Within GGA-PBEsol, Lu-doped wurtzite AlN with Lu on 16.7% of cation sites ((0001) film, in-plane biaxial strain +1%, a single quasi-random Al$_{40}$Lu$_8$N$_{48}$ configuration) (remark: not checked against measurements) is found to have a static dielectric constant perpendicular to c at fixed strain of 9.26 and a static dielectric constant along c at fixed strain of 11.85.